First-principles data

Within DFT (PBEsol), Sc₂GaAlO₆ (space group P-6m2) is found to have a hole conductivity effective mass (directional harmonic mean) of 1.132 m_0. baddeleyite-type NbNO (space group P2₁/c) (+3% biaxial strain in the (001) plane, other dimensions held) was studied in DFT (PBE) (remark: doubtful), where its hole conductivity effective mass (directional harmonic mean) equals 1.161 m_0. AgYS₂ (space group R-3m) (on the lattice of KYS2) was studied in GLLB-SC, where its hole conductivity effective mass (directional harmonic mean) equals 0.613 m_0. Within AM05, Cs₂Ca₂Cl₅Br (space group Cmmm) (remark: doubtful) is found to have a hole conductivity effective mass (directional harmonic mean) of 1.701 m_0. Ge₃Sn₃N₈ (space group Pm) was studied in mBJ (remark: doubtful), where its hole conductivity effective mass (directional harmonic mean) equals 2.736 m_0. YScIn₂N₄ (space group R-3m) (R-3m order with 33% unlike pairs) was studied in r2SCAN meta-GGA, where its hole conductivity effective mass (directional harmonic mean) equals 0.441 m_0. PbSnO₂ (space group P4mm) (-1% uniaxial strain along [001]) was studied in GLLB-SC, where its hole conductivity effective mass (directional harmonic mean) equals 2.752 m_0. ScInGa₂O₆ (space group R3) was studied in r2SCAN meta-GGA (remark: doubtful), where its hole conductivity effective mass (directional harmonic mean) equals 2.207 m_0.